Computed values

[hybrid DFT (HSE06)] Au12Ge (Im-3), Cu substituting for Au, 4.17% Cu (remark: doubtful): density of states within about 0.4 eV of the Fermi level = 0.300 states/eV per atom
[DFT (PBEsol)] Ca2Ag (I4/mcm), neutral vacant Ag site, 24-site supercell: density of states within about 0.4 eV of the Fermi level = 0.824 states/eV per atom
[DFT (PBEsol)] NbMoSe4, neutral Mo vacancy in a sheet, 36-atom cell: density of states within about 0.4 eV of the Fermi level = 0.547 states/eV per atom
[DFT (LDA)] antiperovskite Cr3GaN: density of states within about 0.4 eV of the Fermi level = 1.085 states/eV per atom
[vdW-DF3-opt2] CoPdNiSi6 (P3m1), neutral antisite Pd on the Co sublattice, 36-site supercell: density of states within about 0.4 eV of the Fermi level = 0.240 states/eV per atom
[hybrid DFT (HSE06)] Ir3Rh (C2/m), neutral antisite Ir on the Rh sublattice, 32-site supercell: density of states within about 0.4 eV of the Fermi level = 0.786 states/eV per atom
[DFT (PBEsol)] YNi3Zn2 (Cmmm), neutral interstitial O, 36-site supercell: density of states within about 0.4 eV of the Fermi level = 0.621 states/eV per atom
[r²SCAN+SOC] W3Si5C8 (Pm), Ge substituting for C (site 7 of 8), 1 in 16: density of states within about 0.4 eV of the Fermi level = 0.298 states/eV per atom
[hybrid DFT (HSE06)] Sn5TeSe5 (P-1), neutral antisite Se on the Sn sublattice (site 1 of 3), 33-site supercell: density of states within about 0.4 eV of the Fermi level = 0.337 states/eV per atom
[DFT (PBEsol)] Ti4C2PSe (P-6m2), Si incorporated on the C sublattice, site fraction 1/8: density of states within about 0.4 eV of the Fermi level = 0.434 states/eV per atom
[DFT (LDA)] Zr3Ga3Al (C2/m): density of states within about 0.4 eV of the Fermi level = 0.518 states/eV per atom
[DFT (r2SCAN)] SrCuZn3 (C2/c), Ba incorporated on the Sr sublattice, site fraction 1/6: density of states within about 0.4 eV of the Fermi level = 0.501 states/eV per atom